Calculated properties

Formula & System & Method & Remark & Harmonic wavenumber [cm-1] \\
\hline
amorphous SiO$_2$ surface carrying 4.1 × 10¹⁴ OH/cm² & band of the symmetric C-H stretch of CH2 bonded to C and O (mixed with the symmetric C-H stretch of CH3 bonded to C; one mode per cell) at the reacting site after the step O-H* + SiMe3(OEt) → O-SiMe2(OEt)* + CH4, cell area 1.5 nm² & rev-vdW-DF2 & such values missed their lab check in r2SCAN+rVV10; one small patch, and a learned potential made the glass; the product may have lower forms & 2938 \\